Calculated properties

* CeLa₂Na₃S₆ [#12]: r2SCAN+rVV10 shifted to the HSE06 gap refractive index at long wavelengths 2.07, electronic permittivity 4.28, refractive index at 589 nm 2.13, birefringence at long wavelengths 0.104, birefringence at 589 nm 0.118, Abbe number 24
* Al₂Co₂Y₅ [#55]: r2SCAN meta-GGA mean Bader charge (Y) 1.18 e, mean Bader charge (Co) -1.66 e, mean Bader charge (Al) -1.29 e
* Zr4SnC3 [P63/mmc]: r2SCAN meta-GGA band centre from the Fermi level (filled shells, C 2p) -3.18 eV
* Ga₃CoTi₄ [#123]: r2SCAN meta-GGA log moment slope with log volume 3.63, hydrostatic bulk modulus 129 GPa
* GaNiV₄ [#65]: r2SCAN meta-GGA colour CIELAB (L*) 78, colour CIELAB (a*) 2, colour CIELAB (b*) 0.00, colour CIELAB (C*) 2
* Hf2FeCu3Al2 [P3m1]: r2SCAN meta-GGA bulk modulus 141 GPa
* Sc2ZnGa2 [P4/mbm]: r2SCAN meta-GGA field gradient Vzz (Sc) -2.79 ×10²¹ V/m², field gradient's asymmetry (Sc) 0.38, quadrupole coupling size (Sc) 14.9 MHz, highest NQR line (Sc) 3.14 MHz, field gradient Vzz (Zn) 0.21 ×10²¹ V/m², field gradient's asymmetry (Zn) 0.00
* Pb₃Li₁₄Rb₂O₁₄ [#71]: r2SCAN meta-GGA nearest neighbours (Li–O) 1.89 Å, nearest neighbours (Pb–O) 2.14 Å, nearest neighbours (Rb–O) 3.09 Å